Mo in Im-3m, Ti migration by the vacancy mechanism, bcc, on Mo's site, paired with a vacancy of Mo | r²SCAN | energy barrier for three-dimensional migration: 1.52 eV | highest TS energy among impurity hops: 1.25 eV | activation energy of diffusion: 4.66 eV | energy of vacancy formation: 3.07 eV | E_bind of the vacancy-impurity complex (attractive if > 0): -0.07 eV; vs experiment: Mo (phase not stated): activation energy of diffusion = 205.2 kJ/mol, or 2.127 eV (for Ti, 1373 to 1673 K)
m-HfO2, Mg-Ba pair (MgHf–BaHf) | HSE06 (remark: the host may rearrange around Ba_Hf–Mg_Hf(0); the host may rearrange around Ba_Hf–Mg_Hf(-2)) | transition level (-2/0) above E_v: 1.23 eV | transition level (-2/0) below E_c: 4.46 eV
Mg6GeO8 in Fm-3m, interstitial H (H_{i}) | r²SCAN with HSE06 band edges (remark: further charges may be stable) | full width at half maximum of the emission band at room temperature for hole capture at charge -1: 0.81 eV
Li2In2SiSe6 in Cc, substitutional Sn impurity at the In site (SnIn), 4a site (0.02, 0.4, 0.31), most favorable growth conditions for the defect | r²SCAN+rVV10 with HSE06 band edges | midgap formation energy: 0.20 eV
Cs2LiScCl6 in R-3m, Li on Sc's site, site 3a at 0 0 0 | r²SCAN+rVV10 with HSE06 band edges (remark: further charges may be stable) | ZPL position for electron capture by a center of charge -1: 3.06 eV | relaxation energy for electron capture in charge state -1: 1.66 eV | average phonon energy for electron capture in charge state -1: 30 meV | lower bound on the Huang–Rhys factor S for electron capture in charge state -1: 54.9 | configuration-coordinate crossing-point barrier for electron capture by the -1 charge state: 0.30 eV | photoluminescence peak energy for radiative recombination of a conduction-band electron with the defect in charge state -1: 1.40 eV
Al11O15N in P1, self-trapped electron | r²SCAN (remark: no self-trapped carrier was found) | polaron stabilization energy: 0.00 eV
devitrite (Na2Ca3Si6O16), substitutional F impurity at the O site (FO), crystallographic site 2i, (x, y, z) = (0.12, 0.74, 0.86) | r²SCAN with HSE06 band edges | transition level (-1/+1) above E_v: 4.23 eV | transition level (-1/+1) below E_c: 1.86 eV
YScSe3 in C2/m, substitutional Co impurity at the Sc site (CoSc), 2a (0, 0, 0) | r²SCAN+rVV10 with HSE06 band edges | acceptor level (-1/0) above E_v: 0.56 eV | acceptor level (-1/0) below E_c: 0.88 eV | double acceptor level (-2/-1) above E_v: 1.41 eV | double acceptor level (-2/-1) below E_c: 0.03 eV